Calculated properties

compound	space group	case	functional	remark	result
Ir$_2$HgGa	P4$_2$/mmc	-	MS-B86bl	doubtful	optical reflectivity at a wavelength of 589 nm 51.66 %; real part of the complex refractive index at 589 nm 3.217; k at 589 nm 2.972; real part of the complex refractive index at 193 nm 2.383
HgAsP	P3m1	-	vdW-DF3-opt1	-	heat of formation 0.08 eV atom⁻¹
MnGe4Se5	I4	-	N12	not the ground state	heat of formation -0.15 eV atom⁻¹
YRuZn$_4$	F-43m	-	rVV10	-	heat of formation -0.29 eV atom⁻¹
antifluorite Mg2Ge	Fm-3m	-	r²SCAN	-	mean atomic volume 21.4 Å3/atom
ordered PbSe$_{0.5}$Te$_{0.5}$	Imma	-	r2SCAN+SOC	doubtful: it includes the strain energy of another functional's geometry	heat of formation -0.52 eV atom⁻¹
ScHf$_2$NbO$_8$	I-4m2	-	BLYP	-	reciprocal of the direction-averaged inverse hole effective mass 2.580 m_e
Sr$_2$ZrTaO$_6$	Fm-3m	lattice fixed to that of Ba$_2$ZrTaO$_6$	SevenNet-l3i5 (machine-learned potential)	-	polycrystalline shear modulus in the Voigt-Reuss-Hill approximation 51.65 GPa; Hill-averaged Young's modulus 138.0 GPa; c$_{11}$ 259.8 GPa; c$_{12}$ 80.75 GPa; c$_{44}$ 35.13 GPa; isotropic Poisson ratio (VRH) 0.336
CuCa$_2$GaTe$_4$	I-42m	-	TASK	-	calculated band gap E$_g$ 1.62 eV
ordered SbInSe$_{1.5}$Te$_{1.5}$	R3m	-	MACE-MPA-0+D3(BJ) (machine-learned potential)	-	c$_{44}$ 14.81 GPa; isotropic Poisson ratio (VRH) 0.301
ordered Sn$_{0.5}$Ge$_{0.5}$Se	R-3m	uniaxial strain ∥ [11-20]: +2%	HSE	-	calculated band gap E$_g$ 0.00 eV
V$_4$InC$_2$As	P-6m2	-	DFT-LDA	doubtful: it includes the strain energy of another functional's geometry	heat of formation -0.53 eV atom⁻¹
Ge$_6$SSe$_3$Te$_2$	P3m1	+1% (0001) biaxial strain	HSE	-	cell parameter a 4.028 Å; lattice parameter c 20.75 Å; calculated density 5.468 g/cm^3; avg. NN distance r$_{NN}$ 2.693 Å; d$_{min}$(Ge–first shell) 2.593 Å; ε$_{zz}$ (z normal to the (0001) plane) -1.281 %
ordered Mg$_{0.2}$Hg$_{0.8}$Se$_{0.2}$Te$_{0.8}$	Imm2	lattice fixed to that of CdHg$_4$SeTe$_4$	HSE	-	calculated direct gap E$_g$,dir 0.375 eV
Ba2IrN6	Fm-3m	-	GGA-PBEsol	-	mean atomic volume 14.1 Å3/atom
GaAl6Sb4As3	R3m	-	r²SCAN	-	mean atomic volume 26.5 Å3/atom
Ce$_2$PdIn$_8$	P4/mmm	uniaxial strain ∥ [100]: -1.5%	GGA-PBEsol	-	magnetic moment per atom 0.11 μB per atom
MoW$_6$	C2/m	P = 6 GPa	WC	-	mean atomic volume 15.5 Å3/atom
Pt$_3$CuAl$_4$	Pmmm	-	PET-OMat-S (machine-learned potential)	-	heat of formation -0.78 eV atom⁻¹
AgCuCl6	P312	-	DFT-LDA	-	mean atomic volume 19.4 Å3/atom
Ta6VFe	Pmmm	-	GGA-PBEsol	-	electronic density of states near the Fermi level (within about 0.4 eV) 1.007 states/eV per atom; spin polarization P close to the Fermi level 0.07 %; largest local spin magnetic moment μ$_{spin}$ 0.333 μB; energy relative to the ordered I4/mmm structure -8.946 meV per atom
In$_3$GaAl$_2$Sb$_5$P	Cm	lattice fixed to that of In$_3$GaAl$_2$As$_5$P	GGA-PBEsol	doubtful: this method may have relaxed the cell to another structure than the given one	reciprocal of the direction-averaged inverse hole effective mass 0.223 m_e; median of the optical transition energies 3.415 eV
MgCdSe2	Amm2	-0.5% biaxial strain in the (100) plane	SOGGA	-	strong optical absorption onset E$_{onset}$ at 10 μm⁻¹ 2.844 eV; optical reflectivity at a wavelength of 589 nm 21.83 %; real part of the complex refractive index at 589 nm 2.736; k at 589 nm 0.203; real part of the complex refractive index at 193 nm 2.364; k at 193 nm 2.022
Ir$_4$Fe	R-3m	-	MACE-MPA-0 (machine-learned potential)	without LO-TO splitting	highest Γ-point phonon frequency 240 cm^-1